Within MACE-MPA-0 (machine-learned potential), SrAg2GeS2Se2 [P1] (ε_biax = -3% in the (010) plane, all other strains zero) is found to have an elastic strain energy of 14.58 meV atom⁻¹ and a mean biaxial stress (tension positive) of -3.412 GPa.
Within DFT-PBEsol, NbAs2 [C2/m] (+2.4% biaxial strain in the (001) plane) is found to have an elastic strain energy of 17.70 meV atom⁻¹ and a mean biaxial stress (tension positive) of 6.201 GPa.
MgSn5Se6 [C2/m] (+5.4% shear strain between [100] and [010]) was studied in DFT-PBEsol, where its elastic strain energy equals 7.043 meV atom⁻¹ and its shear stress σs equals 1.625 GPa.
ordered Ba0.5Sr0.5O [P-6m2] (uniaxial strain ε = +2% along [11-20]) was studied in rigid-ion Morse (force field), where its elastic strain energy equals 1.482 meV atom⁻¹ and its σ (uniaxial, tension positive) equals 1.244 GPa.